Calculated properties

| Formula | System | Theory | Remark | Result |
|---|---|---|---|---|
| bare amorphous HfO2 | reaction [C6H6N]* + Ru(tmm)(CO)3 → [C6H6N]Ru(tmm)(CO)2* + CO (Ru(tmm)(CO)3 = tricarbonyl(trimethylenemethane)ruthenium) at a full inhibitor layer of aniline (bound by aniline → C6H6N* + H*; 1.7 per nm²), less one molecule per cell,, 1.19 nm² cell, gas at 10 Pa | transition-state theory on r²SCAN+rVV10 | not checked against measurements; an unconfirmed saddle; one patch of a glass that a learned potential made; the reference layer relaxed to a lower form; with estimated vibrations | log10 of the attempt frequency for reaction from the adsorbed state in s⁻¹ at 250 °C 13.4; common logarithm of the forward reaction rate coefficient (per second, from the adsorbed state) at 250 °C -2.8 |
| bare TiN(100) surface | Mo(CO)6 adsorbed on a full inhibitor layer of diethyl sulfide (bound by Et2S → C2H5S* + C2H5*; 2.2 per nm²), less one molecule per cell,, 1.78 nm² cell | transition-state theory on optB88-vdW//r²SCAN+rVV10 | not checked against measurements; the inhibitors move aside, over an unknown barrier; with estimated vibrations | Arrhenius activation energy for molecular desorption (250 °C) 1.05 eV; 150 °C rate constant for desorption as the intact molecule, as log10(k/s⁻¹) 6.3; 250 °C rate constant for desorption as the intact molecule, as log10(k/s⁻¹) 8.8; 350 °C rate constant for desorption as the intact molecule, as log10(k/s⁻¹) 10.4 |